With r²SCAN, we obtain for Mo3Al2Ge4 (C2) a net magnetization of 0.00 μ_B/atom.
With r²SCAN, we obtain for cubic V$_{2}$MoTc (Fm$\bar{3}$m) a net magnetization of 0.00 μ_B/atom.